Computed values

ωB97M-V//r2SCAN+rVV10 predicts that the etch step (*N)Si(OH)3 + H2O(g) → *NH + Si(OH)4(g) (H2O breaking the last Si-N back bond; once the site has reacted with 2 H2O) on β-Si3N4(0001) with surface densities of 6.0 NH2/nm² and 6.0 NH/nm² (1.50 nm² cell) (remark: r2SCAN+rVV10 missed its lab check on barriers) has an energy barrier from the adsorbed state of 1.80 eV, an ETS relative to the separated reactants of 1.26 eV and an Ea,rev (from the adsorbed products) of 2.50 eV. HSE06-D3(BJ)//r2SCAN+rVV10 gives the reaction F* + H* → HF(g) (recombinative desorption) at the two atoms of one dimer (Si-F and Ge-H) on otherwise clean Si(001)-2×1 (2.36 nm² cell) (remark: r2SCAN+rVV10 missed its lab check on barriers) an energy barrier of 2.39 eV, an Ea,rev (from adsorbed products) of 0.16 eV and an effective activation barrier E_eff (maximum height of any state above any preceding state, desorption included) of 2.46 eV. ωB97M-V//r2SCAN+rVV10 predicts that the reaction Hf-O-H* + LaCp3 → Hf-O-La(C5H5)2* + CpH (next cycle's ligand exchange; following O-H* + HfCl4 → O-HfCl3* + HCl and then O-HfCl3* + H2O → O-HfCl2(OH)* + HCl and then O-HfCl2(OH)* + H2O → O-HfCl(OH)2* + HCl and then O-HfCl(OH)2* + H2O → O-Hf(OH)3* + HCl; the grafted Hf is bonded to one O and one OH of the surface) on alpha-cristobalite SiO2 (101) surface, single silanol coverage 4.9 /nm² (1.63 nm² cell) (remark: r2SCAN+rVV10 missed its lab check on barriers) has an energy barrier measured from the adsorbed state of 0.99 eV, a TS energy vs. separated reactants of -0.62 eV, an activation energy of the reverse reaction starting from the adsorbed products of 0.76 eV and a ΔE‡_overall, largest rise from any state to a subsequent one, desorption step included of 1.36 eV. RPBE//r2SCAN+rVV10 gives the reaction SiMe3(NMe2) → SiMe3* + NMe2* (dissociative adsorption) on Ge(100)-p(2×2) with tilted dimers and no adsorbates (1.28 nm² cell) (remark: r2SCAN+rVV10 missed its lab check on barriers) an energy barrier measured from the adsorbed state of 1.12 eV, a TS energy vs. separated reactants of 1.26 eV, an activation energy of the reverse reaction of 1.28 eV and an overall energy barrier (largest rise from any state to a later one) of 1.26 eV.